First-principles data

r2SCAN+rVV10 gives monoclinic C$_{13}$H$_{17}$NO [P2$_1$] a density of states effective mass for electrons of 6.7 mₑ, an effective density of states at the conduction band edge at 300 K of 4.4e+20 cm⁻³, a CB1–CB2 separation of 0.00 eV, an effective mass (holes) of 9.8 mₑ, a valence-band density-of-states effective mass of 6.5 mₑ and a valence band effective density of states N$_v$ at 300 K of 4.1e+20 cm⁻³.
r2SCAN+rVV10 predicts that triclinic ordered KSe$_{0.5}$S$_{2.5}$ [P1] has a density of states effective mass for electrons of 2.5 mₑ, an effective density of states at the conduction band edge at 300 K of 9.7e+19 cm⁻³, a CB1–CB2 separation of 0.64 eV, an effective mass (holes) of 3.3 mₑ, a valence-band density-of-states effective mass of 4.4 mₑ and a valence band effective density of states N$_v$ at 300 K of 2.3e+20 cm⁻³.
r2SCAN predicts that orthorhombic KCdPO$_4$ [Cmcm] has a density of states effective mass for electrons of 0.42 mₑ, an effective density of states at the conduction band edge at 300 K of 6.9e+18 cm⁻³, a CB1–CB2 separation of 2.86 eV, an effective mass (holes) of 2.2 mₑ, a valence-band density-of-states effective mass of 6.7 mₑ and a valence band effective density of states N$_v$ at 300 K of 4.4e+20 cm⁻³.
r2SCAN predicts that RbTlBeF4 [P21/m] has a density of states effective mass for electrons of 1.4 mₑ, an effective density of states at the conduction band edge at 300 K of 4.2e+19 cm⁻³, a CB1–CB2 separation of 0.81 eV, an effective mass (holes) of 3.9 mₑ, a valence-band density-of-states effective mass of 9.8 mₑ and a valence band effective density of states N$_v$ at 300 K of 7.7e+20 cm⁻³.
r2SCAN+rVV10 gives monoclinic SeS [C2] a density of states effective mass for electrons of 2.1 mₑ, an effective density of states at the conduction band edge at 300 K of 7.6e+19 cm⁻³, a CB1–CB2 separation of 0.12 eV, an effective mass (holes) of 1.0 mₑ, a valence-band density-of-states effective mass of 2.0 mₑ and a valence band effective density of states N$_v$ at 300 K of 7.4e+19 cm⁻³.
r2SCAN gives monoclinic CaTi(PO$_4$)$_2$ [C2/c] a density of states effective mass for electrons of 11 mₑ, an effective density of states at the conduction band edge at 300 K of 9.3e+20 cm⁻³, a CB1–CB2 separation of 0.00 eV, an effective mass (holes) of 5.6 mₑ, a valence-band density-of-states effective mass of 8.1 mₑ and a valence band effective density of states N$_v$ at 300 K of 5.7e+20 cm⁻³.
r2SCAN predicts that cubic Sr$_2$PtZrO$_6$ [Fm-3m] has a density of states effective mass for electrons of 4.1 mₑ, an effective density of states at the conduction band edge at 300 K of 2.1e+20 cm⁻³, a CB1–CB2 separation of 0.00 eV, an effective mass (holes) of 1.9 mₑ, a valence-band density-of-states effective mass of 10 mₑ and a valence band effective density of states N$_v$ at 300 K of 8.2e+20 cm⁻³.
r2SCAN gives orthorhombic TlVO$_2$(TeO$_3$) [Pna2$_1$] a density of states effective mass for electrons of 17 mₑ, an effective density of states at the conduction band edge at 300 K of 1.7e+21 cm⁻³, a CB1–CB2 separation of 0.00 eV, an effective mass (holes) of 4.2 mₑ, a valence-band density-of-states effective mass of 5.7 mₑ and a valence band effective density of states N$_v$ at 300 K of 3.4e+20 cm⁻³.
r2SCAN+U gives monoclinic KLi$_2$MoF$_6$ [C2] a density of states effective mass for electrons of 0.41 mₑ, an effective density of states at the conduction band edge at 300 K of 6.5e+18 cm⁻³, a ΔE to next CB (same spin) of 0.66 eV, an exchange splitting between the conduction band minima of the two spin channels of 0.23 eV, an effective mass (holes) of 22 mₑ and a valence-band density-of-states effective mass of 21 mₑ.
r2SCAN gives rhombohedral Pa$_2$PuO$_7$ [R-3m] a density of states effective mass for electrons of 8.7 mₑ, an effective density of states at the conduction band edge at 300 K of 6.4e+20 cm⁻³, a ΔE to next CB (same spin) of 0.14 eV, an effective mass (holes) of 5.3 mₑ, a valence-band density-of-states effective mass of 6.6 mₑ and a valence band effective density of states N$_v$ at 300 K of 4.2e+20 cm⁻³.
r2SCAN+rVV10 predicts that monoclinic LaPuNIBr$_2$ [C2/m] has a density of states effective mass for electrons of 19 mₑ, an effective density of states at the conduction band edge at 300 K of 2.1e+21 cm⁻³, a ΔE to next CB (same spin) of 0.00 eV, an effective mass (holes) of 24 mₑ, a valence-band density-of-states effective mass of 13 mₑ and a valence band effective density of states N$_v$ at 300 K of 1.2e+21 cm⁻³.
r2SCAN+rVV10 predicts that RbTl2NpCl6 [R3] has a density of states effective mass for electrons of 19 mₑ, an effective density of states at the conduction band edge at 300 K of 2e+21 cm⁻³, a ΔE to next CB (same spin) of 0.11 eV, an exchange splitting between the conduction band minima of the two spin channels of 0.56 eV, a valence-band density-of-states effective mass of 19 mₑ and a valence band effective density of states N$_v$ at 300 K of 2e+21 cm⁻³.
r2SCAN+rVV10 predicts that triclinic C$_{12}$H$_{11}$NO$_6$ [P-1] has a density of states effective mass for electrons of 8.0 mₑ, an effective density of states at the conduction band edge at 300 K of 5.7e+20 cm⁻³, a CB1–CB2 separation of 0.03 eV, an effective mass (holes) of 13 mₑ, a valence-band density-of-states effective mass of 10 mₑ and a valence band effective density of states N$_v$ at 300 K of 8e+20 cm⁻³.
r2SCAN gives YbMgH4 [Cmc21] a density of states effective mass for electrons of 1.6 mₑ, an effective density of states at the conduction band edge at 300 K of 5.3e+19 cm⁻³, a CB1–CB2 separation of 1.10 eV, an effective mass (holes) of 11 mₑ, a valence-band density-of-states effective mass of 12 mₑ and a valence band effective density of states N$_v$ at 300 K of 1e+21 cm⁻³.
r2SCAN+rVV10 predicts that triclinic C$_{10}$H$_{23}$N$_2$O$_2$PS$_2$ [P-1] has a density of states effective mass for electrons of 6.2 mₑ, an effective density of states at the conduction band edge at 300 K of 3.9e+20 cm⁻³, a CB1–CB2 separation of 0.01 eV, a valence-band density-of-states effective mass of 18 mₑ, a valence band effective density of states N$_v$ at 300 K of 1.9e+21 cm⁻³ and an energy separation between the two highest valence bands of 0.17 eV.
r2SCAN+rVV10 gives triclinic C$_{10}$H$_{10}$N$_4$O [P-1] a density of states effective mass for electrons of 13 mₑ, an effective density of states at the conduction band edge at 300 K of 1.2e+21 cm⁻³, a CB1–CB2 separation of 0.31 eV, an effective mass (holes) of 7.6 mₑ, a valence-band density-of-states effective mass of 7.3 mₑ and a valence band effective density of states N$_v$ at 300 K of 4.9e+20 cm⁻³.